Simulation summary

* tetragonal Al2BP2As (I-4m2, No. 119), -1% strain applied along the [100] axis: M08-SO calculated VBM–CBM gap 3.6 eV
* tetragonal ZnAu2AlBa (I-4m2, No. 119): PBEsol min. optical phonon freq. at Γ (imag. as negative) 58.37 1/cm, basal-plane ρe-ph at 300 K 22.10 μΩ cm, e-ph resistivity at 300 K (I ∥ c) 58.95 μΩ cm, λep 0.600, mean free path le of conduction electrons at 300 K 5.306 nm
* rhombohedral AuBa2O2Cl (R-3m, No. 166): PBEsol mean atomic volume 25 Å^3/atom
* rhombohedral HgPbNa2Cl6 (R3, No. 146): PET-MAD-S 1.6 (machine-learned potential) bulk modulus 27 GPa
* tetragonal ZnPtRhHf (I-4m2, No. 119): HISS+SOC density of electronic states g(E) within roughly 0.2 eV on either side of the Fermi level 0.224 states/eV per atom, mean Fermi speed 9.060 10⁵ m/s
* monoclinic Ga2CoRh3 (P2/m, No. 10): LDA net magnetic moment μ 0.4 μB per atom
* monoclinic Ga5In2N4As3 (Cm, No. 8): MACE-MPA-0 (machine-learned potential) min. optical phonon freq. at Γ (imag. as negative) 56.19 1/cm
* monoclinic Zn2Ge2P3Sb (C2, No. 5), [010] axis strained by -3.6%, remaining dimensions unchanged: r2SCAN min. optical phonon freq. at Γ (imag. as negative) 79.29 1/cm
* triclinic ordered Sn0.25Ge0.75O (P1, No. 1): MACE-MPA-0 (machine-learned potential) (remark: doubtful: it includes the strain energy of another functional's geometry) formation energy per atom -1.3 eV/atom
* hexagonal TiHf5S6 (P-62m, No. 189), +2% (0001) biaxial strain, out-of-plane dimension fixed: r2SCAN+SOC density of electronic states g(E) within roughly 0.4 eV on either side of the Fermi level 0.139 states/eV per atom, energy relative to the unstrained structure 13.95 meV atom⁻¹, mean in-plane stress (negative in compression) 6.396 GPa
* hexagonal AlHf2B6 (P6/mmm, No. 191): HSE06 density of electronic states g(E) within roughly 0.2 eV on either side of the Fermi level 0.120 states/eV per atom, VRH shear modulus G 200.5 GPa, E_Hill 471.3 GPa, C11 567.9 GPa, C12 103.0 GPa, C13 117.4 GPa
* InGa3AlP5 (R3m): B3LYP min. optical phonon freq. at Γ (imag. as negative) 52.99 1/cm
* cubic Ca3GeO5 (P-43m, No. 215): r2SCAN D_calc 3.511 g/cc, mean nearest-neighbor separation 2.041 angstrom, lattice parameter along the a axis 5.053 angstrom, average distance from the Ca site to its 6 nearest neighbors 2.425 angstrom [experiment: Ca3GeO5 (triclinic, P-1): density = 3.55 g/cm³]
* 1T-PtSe2 (P-3m1, No. 164), +1.5% strain applied along the [11-20] axis: HSE12s+SOC density of electronic states g(E) within roughly 0.2 eV on either side of the Fermi level 0.098 states/eV per atom
* VFeBi (P63/mmc): HSE12 (remark: doubtful: the cell isn't fully relaxed) min. optical phonon freq. at Γ (imag. as negative) -554.9 1/cm
* Hf2Al (P-62m), on the lattice of Ti2Al: PBEsol (remark: without LO-TO splitting) highest Γ-point phonon frequency 403 1/cm
* trigonal Ga4N3Sb (P3m1, No. 156), keeping the Ga4N3As lattice: HSE06 calculated VBM–CBM gap 0.0 eV
* orthorhombic RhCr (Pmma, No. 51): HSE06 formation energy per atom 0.5 eV/atom
* LaYSbO2 (I4mm): PBEsol bulk modulus 73 GPa
* hexagonal GaInLu (P-6m2, No. 187): PBEsol D_calc 9.490 g/cc, mean nearest-neighbor separation 2.837 angstrom, lattice parameter along the a axis 4.630 angstrom, c-axis lattice parameter 3.388 angstrom, average distance from the Lu site to its 12 nearest neighbors 3.165 angstrom
* HfAu4 (I4/m): r2SCAN D_calc 18.01 g/cc, mean nearest-neighbor separation 2.855 angstrom, lattice parameter along the a axis 6.656 angstrom, c-axis lattice parameter 4.024 angstrom, average distance from the Hf site to its 12 nearest neighbors 2.917 angstrom
* hexagonal WRuP2 (P6_3/mmc, No. 194): PBEsol bulk modulus 248 GPa
* rhombohedral Be4NaP3 (R-3m, No. 166): HSE06 (remark: doubtful: it includes the strain energy of another functional's geometry) formation energy per atom -0.4 eV/atom
* tetragonal Al7P2As2Sb3 (I-4m2, No. 119): PET-MAD-S 1.6 (machine-learned potential) C44 46.38 GPa, Hill-averaged Poisson ratio 0.262, empirically predicted hardness HV 5.340 GPa, aggregate compressional wave velocity VP 5.474 km/s, transverse wave speed cT in a polycrystalline solid 3.111 km/s, Debye temperature from elastic constants 352.8 K